First-principles data

- interstitial H in non-crystalline In-Zn oxide of metal ratio In:Zn = 5:1: r²SCAN (remark: a learned potential made the glass; the activation energy is too high, to judge by measurements; some of HISS's saddles weren't converged) sample-to-sample standard deviation of the long-range migration barrier out of the deepest site, charge state +1 0.10 eV